formula; space group; case; functional; remark; result
dissociation of gas-phase MnBr(CO)⁺ into Mn(CO)⁺ and Br; -; -; ωB97M-V//ωB97X-D3(BJ); not checked against measurements; dissociation energy at 0 K 3.29 eV
amorphous indium gallium zinc oxide with an atomic ratio of In:Ga:Zn = 5:1:6; -; O atom (bonded to 1 In and 2 Zn at 1.89 to 2.03 Å), non-defective cell, melt-quench realization 4; HSE06 on r2SCAN geometries; "such values missed their lab check; a learned potential made the glass"; quadrupole coupling C_Q of ¹⁷O 4.73 MHz
alpha-quartz SiO2; P3_221, trigonal; C on the Si site (C_Si), spin-1/2 center with charge +1 and roughly C1 symmetry; HSE06 hybrid DFT; -; "net spin on all the C atoms 0.00 electrons; net spin on all the O atoms 1.00 electrons; net spin on all the Si atoms 0.00 electrons"
c-In2O3; -; Ca on the In site (Ca_In), charge 0, spin 1/2, on the In site with 6 O at a mean 2.18 Å, about C1 symmetry, nucleus: O with 4 In at 2.13 to 2.29 Å, 2.73 Å from the atom with the most spin; HSE06 hybrid DFT; a lower, rearranged state exists; "principal ¹⁷O hyperfine value (smallest in size) 3.89 MHz; principal ¹⁷O hyperfine value (middle in size) 4.20 MHz; principal ¹⁷O hyperfine value (largest in size) -43.3 MHz; core-polarization part of the isotropic ¹⁷O hyperfine coupling 13.7 MHz"